First-principles data

regular Ga–O bond near the Al2O3/In0.5Ga0.5As(110) interface, 0.0 Å into the amorphous Al2O3 from interface 1, the upper (110) face of In0.5Ga0.5As against Al2O3, total charge 0, reaction: Ga-O + H2 → Ga-H + H-O by DFT (r2SCAN) (remark: one path at one site in one model; only H's modes are counted; not checked against measurements) -> zero-point energy contribution to the forward reaction barrier for hydrogen (¹H) 0.000 eV, ZPE correction to the forward barrier (D) 0.000 eV, ΔZPE‡_rev (H) -0.128 eV, ZPE correction to the reverse activation energy (D) -0.091 eV, zero-point energy contribution to ΔE of reaction, with hydrogen 0.128 eV, ZPE correction to the reaction energy (D) 0.091 eV
reaction Ru(CH2CHCHCH2)(PhEt)* → Ru(cyclo[C(CHCH3)CHCHCHCHCH])(CH2CHCHCH2)* + H* on Ru(10-11), PhEt: ethylbenzene by harmonic transition-state theory on optB88-vdW//rev-vdW-DF2 (remark: the same calculation in rev-vdW-DF2 missed its lab check on barriers) -> log10 γ at 300 °C, γ = reaction probability per gas-surface collision 0.0
splitting of Si(OH)3–CH3 (a cluster mimicking low-k organosilica) at the Si–C bond by HF under aqueous conditions, 2 further explicit waters, etchant at 1 mol/L, a second alternative to the lowest path found, dissociative path by DLPNO-CCSD(T)/CBS//B3LYP-D4 plus ωB97M-V/SMD solvation (remark: this method missed its lab check; rough, as a constrained structure stands in for a saddle) -> Δ‡G at 25 °C (greatest increase from the reactants or any preceding local minimum) 204.1 kJ/mol
amorphous InZnO_x (In/Zn = 1/5), O atom (bonded to 4 Zn; 3.55 Å from the defect) at an O vacancy (charge 0; the missing O was bonded to 2 In and 2 Zn; nearest metals In at 1.7 Å, Zn at 1.9 Å, Zn at 2.1 Å, In at 2.9 Å and Zn at 3.2 Å) by LAK on r2SCAN geometries (remark: such values missed their lab check; a learned potential made the glass; it may ionize in a larger cell) -> nuclear quadrupole coupling constant C_Q of ¹⁷O -2.69 MHz
pristine rhodium (111) substrate, Cl atom (bonded to P; one of 2 alike) of intact adsorbed PCl3, surface coverage 1.01 nm⁻² by r2SCAN on r2SCAN+rVV10 geometries (remark: at best metastable, as a reacted form is lower) -> initial-state Bader charge of Cl (no core hole) -0.53 e, Bader charge of Cl with the core hole (hole charge included) 0.02 e, ΔN_Bader of the adsorbate (core-hole state minus ground state, overestimates charge transfer) 0.75
Ti(OH)2Cl2 + H2O → Ti(OH)3Cl + HCl (gas-phase protonolysis) by transition-state theory with Eckart tunneling on ωB97M-V//ωB97X-D3(BJ) (remark: this method missed its lab check on rates) -> log10 of the per-collision reaction probability at 100 °C in the high-pressure limit -8.3, log10 of the per-collision reaction probability at 200 °C in the high-pressure limit -7.5, log10 of the per-collision reaction probability at 300 °C in the high-pressure limit -6.9, log10 of the per-collision reaction probability at 400 °C in the high-pressure limit -6.5
clean TiN(100) after substituting O for N at 2.8 nm⁻², recoil ejection of TiO from the surface, outward normal kick, whole TiO moiety with shared ligands, anchored by 3 Ti-N, 1 Ti-O and 4 O-Ti bonds, Ti 0.22 Å below the highest atom, 0.71 nm² cell, 0 K by r2SCAN molecular dynamics (remark: not checked against measurements) -> estimated outward kinetic energy of the ejected TiO after a recoil of 11.07 eV 0.78 eV, estimated outward kinetic energy of the ejected TiO after a recoil of 16.81 eV 6.57 eV
gaseous ScI2, name: scandium diiodide by binary-encounter-Bethe (BEB) theory on Hartree-Fock orbitals with an ωB97M-V threshold (remark: not checked against measurements; its ionization threshold is unsure) -> electron-impact total ionization cross section (TICS) at 8 eV 0.0263 Å², electron-impact total ionization cross section (TICS) at 10 eV 0.163 Å², electron-impact total ionization cross section (TICS) at 12 eV 2.19 Å², electron-impact total ionization cross section (TICS) at 15 eV 5.44 Å², electron-impact total ionization cross section (TICS) at 20 eV 9.23 Å², electron-impact total ionization cross section (TICS) at 30 eV 13.0 Å²
initially bare Al(100), then modified (added Cl: 6.3 per nm²), recoil ejection of AlCl from the surface, kick along the outward normal to the group fragment of 1 Al and 1 Cl as a whole with ligands that it shared with its neighbours, which has 7 Al-Al and 1 Cl-Al bonds to the surface and whose Al lies 5.03 Å below the highest atom, 1.27 nm² cell at 0 K, one trajectory after a recoil of 4.885 eV by r2SCAN molecular dynamics -> rise of the fragment of 1 Al and 1 Cl (at 141.13 fs) 3.52 Å, rise of the fragment of 1 Al and 1 Cl (at 176.19 fs) 4.02 Å, rise of the fragment of 1 Al and 1 Cl (at 213.66 fs) 4.50 Å, rise of the fragment of 1 Al and 1 Cl (at 261.85 fs) 5.03 Å, rise of the fragment of 1 Al and 1 Cl (at 312.49 fs) 5.52 Å
nitrogen incorporated in place of oxygen in an amorphous oxide of In, Ga and Zn in the atomic ratio 2:2:1, on a threefold-coordinated O site with Ga (1.85, 1.86 Å) and In (2.25 Å) neighbors in the pristine host by HISS (remark: a learned potential made the glass; not checked against measurements, and a related check on crystals missed; a single hole may be bound too weakly; one site in one model; includes a lasting rearrangement of the glass) -> effective correlation energy U_eff 0.53 eV
α-Al2O3 [R-3c], Ge on Al's site next to Ge on Al's site, charge +1, spin 1/2, about C3 symmetry, nucleus: Ge with 6 O at 1.87 to 1.94 Å, part of the defect, 2.84 Å from the atom with the most spin by hybrid DFT (HSE06) (remark: this charge is never the stable one; the isotropic part lacks core polarization) -> isotropic component of the germanium-73 hyperfine tensor 0.24 MHz, ⁷³Ge axial hyperfine parameter b (defined by A∥ = a + 2b) -0.13 MHz
monoclinic hafnium dioxide, complex formed by Ta at the Hf position and Ba at the Hf position, total magnetization (μB): 1 for q = +2, 0 for q = +1 by HISS -> ΔQ in the one-dimensional configuration coordinate diagram (+2/+1) 3.74 amu^½ Å, largest atomic displacement between the +2 and +1 charge states 0.21 Å